Calculated properties

Compound & Space group & Case & Theory & Remark & Smallest-magnitude principal value of the ⁶⁷Zn hyperfine tensor [MHz] & ⁶⁷Zn principal hyperfine coupling constant (intermediate in magnitude) [MHz] & Principal component of A(⁶⁷Zn) with the largest absolute value [MHz] \\
\hline
wurtzite ZnO & P63mc & interstitial N, charge +2, spin 1/2, about Cs symmetry, nucleus: Zn with 3 O at 1.92 to 1.93 Å, 2.92 Å from the atom with the most spin, mean of 2 alike & DFT-HSE06 & this charge is never the stable one; the isotropic part lacks core polarization & 3.31 & 3.46 & 5.05 \\
InGaZnO4 & P2/m & W on In's site next to a vacancy of Ga, Ga and Zn ordered in rows, charge +2, spin 1, on the In site with 6 O at a mean 2.19 Å, about C1 symmetry, nucleus: Zn with 4 O at 1.92 to 2.00 Å, 4.09 Å from the atom with the most spin & DFT-HSE06 & the isotropic part lacks core polarization & -10.4 & -15.1 & -15.7 \\